Computed values

| Compound | Symmetry | System | Functional | Remark | net spin moment [Bohr magnetons per atom] |
|---|---|---|---|---|---|
| FeCSi | C2/m | spins ferromagnetic | WC | - | 0.17 |
| TiMnSe4 | C2/m | - | r2SCAN+rVV10 | - | 0.51 |
| Hf8FeCoZn2 | I4/mmm | - | DFT-LDA | - | 0.06 |
| NpBi2 | Cmce | - | SCAN+rVV10 | - | 1.33 |
| Gd2Mn2O7 | C2/m | [100] axis strained uniaxially by -1.2% | HSE | - | 1.82 |
| CoNiAl4O8 | F-43m | - | LDA+U | not the ground state | 0.36 |
| Rb2MoWCl12 | R-3m | biaxial ε∥ = +4.5%, (0001) plane | HSE | - | 0.00 |
| CoAg6 | R-3m | - | GGA-PBEsol | - | 0.24 |
| Rh2Co | C2/m | [010] axis strained uniaxially by +1.5% | vdW-DF2 | - | 0.70 |
| RuGaH6 | R-3 | - | HSE | doubtful: it relaxed to a cell whose proportions differ from the given one's by over 8% | 0.12 |
| V2Pt2S6TeSe | Cm | in the Nb2Pt2S6TeSe lattice | r²SCAN | - | 0.18 |
| U2NiZnSn2 | P-6m2 | - | r²SCAN | - | 1.04 |